DFT results

| Compound | Symmetry | Case | Functional | Remark | E_vac − E_CBM (G0W0, most stable face) [eV] | Ionisation energy of the most stable surface (G₀W₀) [eV] |
|---|---|---|---|---|---|---|
| La₃BiO₆(0001) | R3̄, No. 148 | - | G0W0 from r2SCAN, with the vacuum from r2SCAN | - | 0.12 | 4.57 |
| CaAlGeN₃(0 0 1) | P2₁, No. 4 | - | G0W0 from r2SCAN, with the vacuum from r2SCAN | - | 0.49 | 5.52 |
| La4Y2O9 | C2/m | (20-1) surface | G0W0 from r2SCAN, with the vacuum from r2SCAN | edges about 0.5 eV higher on a face of like energy | 0.95 | 6.90 |